Calculated properties

## CH3-terminated amorphous SiO2 (4.1 Si-CH3 nm⁻²), N atom (in a molecule with no bond to the surface; bonded to 2 C) of intact adsorbed 1,2,4-triazole, coverage 0.69 per nm²
r²SCAN+rVV10 results
remark: one small patch, and a learned potential made the glass
smallest bond length d(N–C): 1.32 Å
length of the longest nitrogen–carbon bond: 1.36 Å
height above the topmost non-hydrogen atom of the adsorbate-free surface: -1.5 Å

## Cl substituting for Al at the metastable form of the coincidence interface of RuAl(110) with O-terminated α-quartz SiO2(0001), most stable site, one solute atom per 1.26 nm², matched at 10:6 surface cells, rotated by 0°, SiO2 strained by 1.1% and -1%
r²SCAN results
remark: an idealized interface, with no sites tried inside the SiO2; the partner has distorted; the clean interface may be only metastable; may not be fully relaxed; the host has moments that may be an artifact; the interface was relaxed in a higher electronic state
nearest Ru neighbour distance from the Cl solute: 2.38 Å
nearest Al neighbour distance from the Cl solute: 2.92 Å
nearest O neighbour distance from the Cl solute: 3.05 Å
nearest Si neighbour distance from the Cl solute: 3.25 Å
Bader charge of the Cl solute: -0.55 e
V_Voronoi of the Cl solute: 19.1 Å³

## isolated ZnO(110) slab of 7 cation planes built from the B1 (Fm-3m) phase, bare
r²SCAN+rVV10 results
remark: not checked against measurements; it may have no barrier to the lower form; only metastable; the k-mesh can miss a band edge
mean ionization potential (IP) of the top and bottom surfaces: 5.18 eV
χ (mean of both faces): 4.84 eV
calculated bandgap energy (counting any surface states): 0.34 eV

## β-silicon nitride, N-site Ge (GeN), charge +2, spin 1/2, on the N site with 3 Si at a mean 1.73 Å, about C1 symmetry, nucleus: N with 3 Si at 1.70 to 1.75 Å, 2.83 Å from the atom with the most spin
HSE results
remark: this charge is never the stable one
p contribution to the site's PAW-sphere spin magnetisation: 0.071 electrons

## amorphous indium gallium zinc oxide with an atomic ratio of In:Ga:Zn = 3:1:1, Ga atom (bonded to 4 O; 2.37 Å from the defect) at interstitial H (charge -1; as a hydroxyl; nearest metals Ga at 2.4 Å, Zn at 2.7 Å, Ga at 2.8 Å, Zn at 2.8 Å and Zn at 3.0 Å)
HSE06 on r²SCAN geometries results
remark: such values missed their lab check; a learned potential made the glass; it may ionize in a larger cell; metals trap two of the electrons, and in HSE06 such forms are almost never as stable as charge +1; includes a lasting rearrangement of the glass
⁷¹Ga quadrupole coupling C_Q (eQV_zz/h): 18.6 MHz

## Ga-site-doped GaAs (F-43m) with 6.9×10²⁰ C atoms per cm³ (3.12% of that sublattice), periodic array of neutral dopants, at the undoped r2SCAN lattice, no spin-orbit coupling
TASK on r²SCAN geometries results
remark: not checked against measurements
L-valley offset from the conduction band edge in the undoped material: 0.337 eV

## gaseous OsO3
ωB97M-V//PBE0-D3(BJ) results
spin multiplicity 2S+1 of the electronic ground state: 1

## c-boron nitride, B-site Ge (GeB), charge +1, no free-carrier scattering, 1e20 defects/cm³
r²SCAN + T-matrix and Boltzmann transport results
remark: this method missed its lab check on dopants that give free carriers; the defect's scattering is probably a little low
decrease in the lattice contribution to the thermal conductivity at 300 K: 57 %
additional thermal resistivity at 300 K: 1.6 m K/kW

## InGaZnO4 (amorphous, low density, 5.53 g/cm³), In atom (bonded to 4 O; 2.66 Å from the defect) at interstitial H (charge +1; as a hydroxyl; nearest metals Ga at 2.4 Å, In at 2.7 Å, Ga at 2.8 Å, Zn at 2.9 Å and In at 3.5 Å)
r²SCAN results
remark: such values missed their lab check, which had only other elements; a learned potential made the glass
¹¹⁵In quadrupolar coupling constant C_Q: 242 MHz
asymmetry parameter η of the electric field gradient tensor: 0.49

## the aqueous cleavage of the Ta-O bond of TaO(OH)2-OTaO(OH)2 (a cluster model of Ta2O5) by two HF, 3 further explicit waters, etchant at 1 mol/L, its parts already together, a path on which the metal first binds the new group
r²SCAN-D4/SMD//B3LYP-D4 results
remark: this method missed its lab check; in ωB97M-V/SMD it lies below a neighboring minimum, so is no barrier from that side; includes the metal's uptake of water; the metal may hold too few waters; forms with a further bridge, which can be much lower, were left out
G_rel of the 3rd TS (2 H transfers, T = 25 °C, separated reactants as reference): -103.5 kJ/mol
G_rel of the 6th TS (Ta–O bond scission, T = 25 °C, zero at separated reactants): -108.4 kJ/mol

## gas-phase dissociative electron attachment e⁻ + SbH2(NHMe) → SbH2 + NHMe⁻
PBE0-D3(BJ)//ωB97X-D3(BJ) results
remark: not checked against measurements
thermochemical threshold at 0 K: 1.94 eV

## intermediate on the gas-phase potential energy surface for RhCl(CO)2 + Si2Cl6 → Rh(SiCl3)(CO)2 + SiCl4, singlet, whose only reacting bonds are the old Rh-Cl and the new Rh-Si
ωB97M-V//ωB97X-D3(BJ) results
remark: not checked against measurements
enthalpy relative to the separated reactants at 298 K: -139.2 kJ/mol

## CsCl-type IrAl(110) exposed to 15.8 oxygen atoms per nm², deposited randomly, post-deposition annealed, mean of 2 samples, 101 Å² surface cell
r²SCAN results
mean length of the Al–O bonds joining the added atoms to the substrate: 1.78 Å
mean length of the Ir–O bonds joining the added atoms to the substrate: 2.16 Å

## a vacancy of Se beside a vacancy of Se across the layer in free-standing monolayer GeSe (puckered)
rev-vdW-DF2 results
remark: the same atoms are lower as another defect; such values missed their lab check
(-/0) level relative to the valence band maximum: 1.10 eV
(-/0) level's depth below the conduction band minimum: 0.09 eV
position of the 0/-1 defect transition level relative to E_vac: -3.61 eV

## pseudomorphic zinc on a bare ZrN (100) surface, 3 monolayers
r²SCAN+rVV10 results
work function: 3.84 eV
min. distance, first deposited layer to substrate nitrogen atoms: 2.06 Å
average Bader charge of the first-layer atoms: 0.04 e
size of the outermost atomic layer's Hirshfeld spin moment, per atom: 0.00 Bohr magnetons

## wurtzite gallium nitride (P63mc, no. 186), Mo interstitial (Mo_{i}), net spin 2 μB at charge +4 and 3 μB at charge +3, in a metastable form at charge +4
r²SCAN results
remark: one charge would lose its carrier to a band; such barriers missed their lab check, and real ones can be far lower
Marcus-theory energy barrier to electron capture, initial charge +4: 1.03 eV
classical barrier for hole capture at charge state +3 (configuration-coordinate diagram): 0.23 eV
Marcus barrier for hole capture in charge state +3: 0.22 eV

## gaseous [(GaF3)2]⁻, doublet, rearranged, anion of: gallium trifluoride dimer
ωB97X-D3(BJ) results
minimum F atomic spin population (Hirshfeld): 0.00
maximum Hirshfeld atomic spin population for F: 0.08

## thermal ALD of Ru on Ru(0001) using RuOF4 followed by AlH3(N(CH3)3), doses: 10 Pa for 2 s then 100 Pa for 10 s, with 5 s purges
a mean-field microkinetic model on rev-vdW-DF2 (worse than guessing on published processes) results
remark: this model missed its lab check; by-products leave only because the model's crowding weakens their binding; the cycles deposit an excess of the co-reactant's metal, off the film's composition; the co-reactant alone keeps depositing its own metal; the outcome rests on a by-product's vapour pressure, which is very unsure
net growth per cycle (GPC) of Ru at 400 °C: 3.1 atoms/nm²

## bcc molybdenum, Zr-vacancy complex (ZrMo–VMo), in the lowest form on its migration path
GGA-PBEsol results
remark: this method missed its lab check
V_rel: -1.1 Å³

## fragmentation of the adsorbed aluminum amidinate Al(Me-amd)(C2H5)2 into adsorbed Al(Me-amd)(C2H5) and adsorbed C2H5 on CoAl(110) terminated by a plane of aluminum and cobalt atoms, Me-amd: N,N'-dimethylacetamidinate
optB88-vdW//rev-vdW-DF2 results
remark: this method puts whole depositions too far uphill
ΔE_rxn (species adsorbed separately): -0.35 eV

## monoclinic HfO2 (P21/c), interstitial Co, charge +2, spin 1/2, about Ci symmetry, nucleus: O with 1 Co at 1.89 Å and 3 Hf at 2.15 to 2.22 Å, 1.89 Å from the atom with the most spin, mean of 2 alike
HSE results
isotropic hyperfine interaction with the oxygen-17 nucleus: 0.78 MHz
electron–nuclear dipolar coupling constant T for ¹⁷O (A∥ = A_iso + 2T): 2.00 MHz
quadrupolar coupling constant χ of oxygen-17: -3.68 MHz
ηQ: 0.76
Voronoi spin population of the atom: -0.018 electrons
p contribution to the site's PAW-sphere spin magnetisation: -0.017 electrons

## polar orthorhombic (Pca21) Hf0.5Zr0.5O2 with Sr on 6.25% of the cation sites and compensating vacancies on 3.12% of the O sites, stress-free, one quasi-random Hf15Zr15Sr2O62 cell, uniform polarization reversal with oxygen crossing the cation planes, through Pbcm
r²SCAN results
remark: not checked against measurements
ferroelectric switching barrier: 139.4 meV per formula unit
total energy change on polarization reversal with the dopant configuration frozen: 0.7 meV per formula unit
spontaneous polarization Ps (half the switched charge along c): 63.5 μC/cm²

## near-interfacial C atom occupying one Si site in a stack of SiO2 on the polar planes of 4H-SiC, 0.8 Å into the 4H-SiC from interface 1, the Si face, (0001), of 4H-SiC against SiO2, at a site bonded to 3 C + 1 O
HSE results
remark: one site in one model; not converged with the cell's size; this method missed its lab check; includes rebonding
mass-weighted structural difference between the equilibrium geometries in charge states 0 and -2: 10.9 amu^½ Å

## cubic nickel monoaluminide (NiAl) (Pm-3m, no. 221), substitutional Zr on the Ni sublattice at an anti-phase boundary on (110), with a shift of 1/2[1-11], after sliding sideways from the ideal structure
r²SCAN results
nearest-neighbour distance of Zr at the site closest to the fault plane: 2.59 Å
Bader charge on Zr in the bulk-like region far from the fault: 0.82 e
shortest bond length of Zr in the bulk-like region away from the fault: 2.666 Å
relaxation volume far from the fault: 17.0 Å³

## cyclo[CCH(O)CH2CH2CHCHCH2CH2]* → cyclo[CCH(O)CH2CH2CCHCH2CH2]* + H* on Ir(111)
harmonic transition-state theory on optB88-vdW//rev-vdW-DF2 results
remark: the same calculation in rev-vdW-DF2 missed its lab check on barriers
log10 k_fwd (s⁻¹) at 200 °C: 13.0
log10 k_fwd (s⁻¹) at 300 °C: 13.0
log10 k_fwd (s⁻¹) at 400 °C: 13.1
log10 of the backward rate constant in site⁻¹ s⁻¹ at 300 °C and unit coverages: 7.3

## Si (Fd-3m) with Bi on 3.12% of the Si sites (1.5×10²¹ cm⁻³), periodic array of neutral dopants, at the undoped r2SCAN lattice, no spin-orbit coupling
TASK on r²SCAN geometries results
remark: not checked against measurements
electron Fermi energy (EF − Ec) from the unperturbed host band structure at the same carrier concentration: 0.361 eV
rigid-band density of states at the Fermi level of the undoped host at the same electron concentration: 7.6e+21 per eV per cm³

## Na–Os pair (neutral atoms, isolated), lowest electronic state found, spin-unrestricted
scalar-relativistic r²SCAN results
⟨S²⟩(R = 0.25 Å): 0.76
⟨S²⟩(R = 0.3 Å): 0.76
⟨S²⟩(R = 0.35 Å): 0.76
⟨S²⟩(R = 0.4 Å): 0.76
⟨S²⟩(R = 0.45 Å): 0.76
⟨S²⟩(R = 0.5 Å): 0.78

## LiAl (Fd-3m), interstitial C
LAK + defect scattering theory results
remark: not checked against measurements
dilute-limit defect resistivity per at.%: 265 μΩ cm per at.%

## cubic platinum (Pt) (Fm-3m, no. 225), isolated [110] nanowire with a diameter of 0.74 nm, made, 8 atoms per repeat, 300 K, current along the wire
r²SCAN on rescaled PBEsol geometries results
remark: not checked against measurements; functionals differ widely on its moments; another spin state competes
ballistic conductance at -0.2 eV relative to the Fermi level: 6.53 G₀
ballistic conductance at -0.1 eV relative to the Fermi level: 6.85 G₀
ballistic conductance at +0.1 eV relative to the Fermi level: 7.84 G₀
ballistic conductance at +0.2 eV relative to the Fermi level: 7.25 G₀

## tetragonal (P4mm) PbTiO3(001) sandwiched between short-circuited Pd(001) electrodes, 16 cation planes thick, ending in TiO2 below and PbO above, fcc Pd strained to fit the film, abrupt single-domain model, polarized toward the top interface
r²SCAN+rVV10 results
remark: the same calculation in HSE06 missed its lab check
EC − EF at the interface that the polarisation points away from: 1.15 eV
Φn (P pointing toward the interface): 0.66 eV
hole injection barrier at the electrode from which the polarization points away: 0.87 eV
p-type SBH (polarization into the interface): 1.36 eV

## V_O near the a-ZrO2/a-SiO2 interface, 2.0 Å into the amorphous ZrO2 from interface 1, total charge +1, reaction: H in the O vacancy → the vacancy + H on a nearby anion
r²SCAN results
remark: one path at one site in one model; the products have a lower arrangement; not checked against measurements
activation energy of the reverse reaction: 0.34 eV
energy of reaction (final minus initial state): 2.41 eV

## monoclinic As2Se3 (P21/c), In on As's site, on the 4e site with 3 Se neighbours at a mean 2.42 Å, with the pure elements as reservoirs
r²SCAN+rVV10 with HSE06 band edges results
remark: not checked against measurements
energy of defect formation with the Fermi level at the gap centre: -0.56 eV
q minimizing the formation energy E_f(q) at EF = Eg/2 above the VBM: 0.00 e